At the PBEsol level, orthorhombic ordered In0.625Al0.375N (Cmm2, No. 35) shows a volume of 13.4 A^3/atom.
According to PBE+D3(BJ), trigonal Pd2Se2Te4Ti (P3m1, No. 156) has a density of states within about 0.2 eV of the Fermi energy of 0.523 states/eV per atom.
At the PBE+D3(BJ) level, trigonal ordered MoS1.5Se0.5 (P-3m1, No. 164) (+4.5% shear strain between [1-100] and [11-20]) (remark: doubtful) shows an electron band mass of 0.72 m0.
At the PBE+U level, monoclinic GdK3O3 (C2/m, No. 12) shows an E_f of -2.20 eV per atom.